First-principles data

According to PBEsol, CoNiW2As4 in P-3m1 (on the lattice of CoNiW2P4) has a lowest optical phonon at the zone centre (negative if imaginary) of 111.7 cm⁻¹.